Simulation summary

[MACE-MPA-0 (machine-learned potential)] HfZrMoN2 in Cm: volume per atom = 13.2 Å3/atom